Computed values

Calculations on Si_Pd in Pd2Si (space group P-62m) (3-fold Wyckoff position with m2m site symmetry, lowest form of this kind found) with RPBE + dilute-defect thermodynamics with r²SCAN vibrations (remark: not checked against measurements; the vibrations may not be converged with the k-points; the crystal distorts easily, so it may depend on the cell; may be far off, as the crystal is nearly unstable) yield a lg cd at thermal equilibrium, 400 °C, stoichiometric material, cd per lattice site of -15.9, a log10 of the equilibrium defect concentration per lattice site at 400 °C with 0.2 at.% excess Pd of -23.7 and a log10 of the equilibrium defect concentration per lattice site at 400 °C with 0.2 at.% excess Si of -6.7. Calculations on W_Al–Al_i defect pair in Al5W (space group P6322) (most stable of the geometries considered) with r²SCAN + dilute-defect thermodynamics with r²SCAN vibrations (remark: not checked against measurements) yield a lg cd at thermal equilibrium, 400 °C, stoichiometric material, cd per lattice site of -42.1, a log10 of the equilibrium defect concentration per lattice site at 400 °C with 0.2 at.% excess Al of -48.9 and a log10 of the equilibrium defect concentration per lattice site at 400 °C with 0.2 at.% excess W of -34.1.